Calculated properties

r²SCAN run on Sr2YRhO6 (space group Fm-3m, no. 225) finished: volume per atom = 14 Å³/atom